Simulation summary

formula, symmetry, functional, bulk modulus B [GPa]
As4Te3, No. 166, r²SCAN+rVV10, 44